DFT-HSE06 run on tetragonal Au-Ag-Zn compound Au₂AgZn (P4/mmm, #123), neutral Ag_Au defect, supercell size: 32 atoms, reference: pure elements (remark: doubtful: it includes the strain energy of another functional's geometry) finished: formation enthalpy = 0.18 eV
DFT-r2SCAN run on triclinic NiAsO₂ (P1, #1), neutral V_O defect (site 1 of 4), supercell size: 32 atoms, reference: pure elements (remark: not the ground state) finished: formation enthalpy = 3.07 eV
DFT-r2SCAN run on monoclinic Ga₆Al₂P₃As₅ (Pm, #6), neutral Al_P defect (site 1 of 3), supercell size: 32 atoms, reference: pure elements (remark: doubtful) finished: formation enthalpy = 2.85 eV
SevenNet-0 (machine-learned potential) run on tetragonal LiCaUF₈ (lithium calcium uranium fluoride) (I4̄, #82), neutral V_F defect (2-fold site), supercell size: 33 atoms, reference: pure elements finished: formation enthalpy = 3.40 eV
MS1 run on rhombohedral calcium metagermanate (CaGeO₃) (R3̄, #148), neutral V_Ca defect, supercell size: 40 atoms, reference: pure elements (remark: doubtful: it includes the strain energy of another functional's geometry) finished: formation enthalpy = 8.42 eV
rVV10 run on WMoS3Se (Cm), neutral Se-on-S antisite (site 2 of 3), 36-atom cell, from the pure elements finished: formation enthalpy = 0.65 eV
DFT-HSE06 run on monoclinic Yb-Cu-Al compound YbCuAl₂ (C2/m, #12), neutral Al_Yb defect (20-fold site), supercell size: 36 atoms, reference: pure elements (remark: doubtful: it includes the strain energy of another functional's geometry) finished: formation enthalpy = 1.99 eV
DFT-PBEsol run on triclinic In₆AlPSb₆ (P1, #1), neutral V_Sb defect (site 6 of 6), supercell size: 28 atoms, reference: pure elements finished: formation enthalpy = 2.17 eV
r2SCAN+D3(BJ) run on orthorhombic In₃Ga₃Al₂P₈ (indium gallium aluminum phosphide) (Pmm2, #25), neutral Al_In defect (site 2 of 2), supercell size: 64 atoms, reference: pure elements finished: formation enthalpy = -0.85 eV
DFT-r2SCAN run on tetragonal La-Y-In compound La₁₂Y₃In (P4/mmm, #123), neutral V_La defect (site 4 of 5), supercell size: 32 atoms, reference: pure elements finished: formation enthalpy = 1.66 eV
r2SCAN+SOC run on tetragonal PtAlO₄ (platinum aluminum oxide) (I4₁md, #109), neutral V_Al defect, supercell size: 24 atoms, reference: pure elements (remark: doubtful: it includes the strain energy of another functional's geometry) finished: formation enthalpy = 12.70 eV
AM05 run on rhombohedral HfGe₄SiN₈ (R3m, #160), neutral V_Ge defect (4-fold site), supercell size: 28 atoms, reference: pure elements (remark: doubtful: it includes the strain energy of another functional's geometry) finished: formation enthalpy = 8.30 eV